Calculated properties

## Lu2GeSiO7 in Cm, neutral Vac_{O} defect (site 3 of 5), 33 atoms per supercell, pure elements as reference
r2SCAN+rVV10 results
remark: doubtful: it includes the strain energy of another functional's geometry
ΔE_f: 4.66 eV